(10-10)-oriented MgIrGe surface (#189), 17.1 Å film by SevenNet-0 (machine-learned potential) -> surface energy 1.12 J/m2
SrAu2Sn2 (P21/m), (100) surface, 9.5 Å film by PET-OMat-S (machine-learned potential) -> surface energy 0.51 J/m2
Rb2MgFeH6 (#164) by PBEsol -> volume 14.7 Å³/atom
Pd15AuIn8 (#8) by PBEsol -> density of states within about 0.4 eV of the Fermi level 0.374 states/eV per atom
(100)-oriented LaPdAuGe2 surface (#129), 6.6 Å film by HSE06 -> density of states within about 0.2 eV of the Fermi level 0.485 states/eV per atom
CuIn3 (P21/m), (010) surface, 3.9 Å film by HSE06 (remark: doubtful: it includes the strain energy of another functional's geometry) -> surface energy 0.80 J/m2
Sr3In3SnGe2H3 (#146) by r2SCAN -> bulk modulus 44 GPa
Cs2Tl3I2Br3 (#12) by HSE06 -> energy of mixing from Cs2Tl3I5 and Cs2Tl3Br5 in the C2/m structure 7.835 meV/atom
magnesium metagermanate ilmenite, cobalt incorporated on the magnesium sublattice, 25% Co by PBEsol -> net spin moment of the cell 3 μB, largest spin moment on one atom 2.501 μB
(11-20)-oriented HgAsP surface (#156), 10.5 Å film by PBEsol -> work function 4.71 eV
Y3NiAl3Ge2 (#189) by PBEsol+DMFT -> largest lasting moment of a d shell in the paramagnet 0.082 μB, largest instantaneous moment of a d shell 1.006 μB, mass enhancement of the quasiparticles 1.067
CdMn2Br6, sheet by r2SCAN -> electron affinity 3.80 eV